DFT results

Compound & Symmetry & System & Theory & Result \\
\hline
L12 LaTl3 & Pm-3m & Cd substituting for Tl, 1 in 24 & MACE-MPA-0 (machine-learned potential) & substitution energy 0.16 eV \\
TaSTe & R3m & two-dimensional structure, number of layers: 1 & r2SCAN+D3(BJ) & cleavage energy 0.46 J/m2 \\